DFT results

Task: estimate the GGA-PBEsol result for Li4AsH [I41/a] (-1.5% uniaxial strain along [001]).
Answer: electron effective mass m* 0.30 m_0

Q: What does LAK give for Ge₂ZrTiO₆ [R3m]?
A: The electron effective mass m* is 1.64 m_0.

Q: What does GGA-PBEsol give for Sr2ZrSnO6 [Amm2]?
A: The electron effective mass m* is 0.32 m_0.

Task: estimate the r²SCAN result for LaYAl₂O₆ [I4̄2m] ((001)-plane biaxial strain: -1.5%).
Answer: electron effective mass m* 0.61 m_0

Q: What does GGA-PBEsol give for Al₃As₂Sb [P3m1] (remark: doubtful)?
A: The electron effective mass m* is 0.10 m_0.

Q: What does GLLB-SC give for CsKAgBiBr₆ [F4̄3m] ((110)-plane biaxial strain: +2.25%)?
A: The electron effective mass m* is 0.30 m_0.

Task: estimate the r2SCAN+D3(BJ) result for InB₅N₆ [P6̄2m] (under 6 GPa pressure).
Answer: electron effective mass m* 0.31 m_0

Q: What does r²SCAN give for PbGe₄STe₄ [R3m]?
A: The electron effective mass m* is 0.24 m_0.

Q: What does GGA-PBEsol give for an atomically thin sheet of AlIn₄GaTe₃Se₃ (strained +0.75% along both in-plane axes)?
A: The electron effective mass m* is 0.14 m_0.

Task: estimate the rVV10 result for SnSe [Cmcm].
Answer: electron effective mass m* 0.22 m_0

Task: estimate the PBE+D3(BJ) result for RbIF₂ [R3̄m].
Answer: electron effective mass m* 1.66 m_0

Task: estimate the GGA-PBE result for Ge₂N₂O [Cmc2₁].
Answer: electron effective mass m* 0.31 m_0

Task: estimate the revTPSS result for InGa2AlO6 [R3].
Answer: electron effective mass m* 0.23 m_0

Task: estimate the MS2 result for SrCaTi₂O₆ [I4̄2m] (remark: doubtful).
Answer: electron effective mass m* 0.85 m_0

Task: estimate the rSCAN result for YScAlInN4 [Cm] (-2.4% uniaxial strain along [001]).
Answer: electron effective mass m* 0.46 m_0

Q: What does GGA-PBE give for CSiO4 [P21]?
A: The electron effective mass m* is 0.85 m_0.

Q: What does GGA-PBE give for an atomically thin sheet of W₂MoTe₂SSe₃ (strained -0.75% along both in-plane axes) (remark: doubtful)?
A: The electron effective mass m* is 0.61 m_0.

Q: What does AM05 give for Ba₂SrTi₃O₉ [Cmmm] (+2.4% [100] uniaxial strain)?
A: The electron effective mass m* is 0.55 m_0.

Q: What does GGA-PBEsol give for Hf2ZrTiO8 [C222] (+4.5% biaxial strain in the (001) plane) (remark: doubtful)?
A: The electron effective mass m* is 1.00 m_0.

Task: estimate the PBEsol+D3(BJ) result for ordered Si₀.₅Ge₂.₅N₄ [Pm] (+1.5% shear, axes [010] and [001]).
Answer: electron effective mass m* 0.27 m_0

Q: What does GGA-PBE give for Sr₂TiZrO₆ [P4/mmm] (remark: doubtful)?
A: The electron effective mass m* is 0.69 m_0.

Task: estimate the GGA-PBE result for YNbO₄ [P2₁/c] (+2.4% [001] uniaxial strain) (remark: doubtful: the differences between the cells may be largely numerical noise or rounding).
Answer: electron effective mass m* 0.72 m_0

Q: What does PBEsol+D3 give for CdZnTe2 [P3m1]?
A: The electron effective mass m* is 0.09 m_0.

Q: What does TPSS give for Zn₄S₂SeTe [Pmm2]?
A: The electron effective mass m* is 0.13 m_0.

Task: estimate the r2SCAN+SOC result for LiBiTi₂O₆ [R3] (+2% biaxial (0001) strain at constant perpendicular cell length) (remark: doubtful).
Answer: electron effective mass m* 1.40 m_0

Task: estimate the LDA result for InAlB₂N₄ [P3m1].
Answer: electron effective mass m* 0.58 m_0

Task: estimate the RPBE result for In₂GaAlO₆ [R3].
Answer: electron effective mass m* 0.20 m_0

Q: What does r2SCAN+D3(BJ) give for Al4TeSe2S [P3m1] (+1.6% uniaxial strain along [1-100])?
A: The electron effective mass m* is 0.46 m_0.

Task: estimate the r²SCAN result for a sheet of PtSe2 (+1% uniaxial strain in its plane, at right angles to a shortest lattice vector, other dimensions held) (remark: doubtful).
Answer: electron effective mass m* 0.31 m_0

Task: estimate the GGA-PBEsol result for Al2O3 [R-3] (-1.5% biaxial strain in the (0001) plane).
Answer: electron effective mass m* 0.39 m_0

Task: estimate the r2SCAN+rVV10 result for Li2TaNbO6 [C2].
Answer: electron effective mass m* 1.45 m_0

Q: What does GGA-PBE give for Al2AsSb [P3m1] (-1% uniaxial strain along [0001]) (remark: doubtful: the gap is so narrow that the bands may be inverted)?
A: The electron effective mass m* is 0.09 m_0.